First-principles data

- transition state of the gas-phase ligand metathesis of Ir(CH3)3F3 with Al(CH3)3 yielding Ir(CH3)4F2 and Al(CH3)2F, on the doublet surface: ωB97X-D3(BJ) Ir-F distance (breaking bond) 1.99 Å, Ir–F Mayer BO (bond being broken) 0.43, Al-C distance (breaking bond) 2.00 Å, Al–C Mayer BO (bond being broken) 0.93, r(Ir–C) for the bond being formed 3.22 Å, Mayer bond order of the developing iridium–carbon bond 0.11
- intermediate local minimum on the potential energy surface of the gas-phase protolysis IrClF5 + HCl → IrCl2F4 + HF, quartet state, no reacting bonds besides the old Ir-F and the new H-F: ωB97X-D3(BJ) interatomic distance R(Ir-F) for the bond cleaved during the reaction 2.17 Å, Mayer bond order of the Ir–F bond broken in the reaction 0.28, interatomic distance R(H-Cl) for the bond cleaved during the reaction 1.89 Å, Mayer bond order of the H–Cl bond broken in the reaction 0.24, separation of the iridium and chlorine atoms between which the reaction forms a bond 3.65 Å, Ir-Cl MBO (bond formed on reaction) 0.02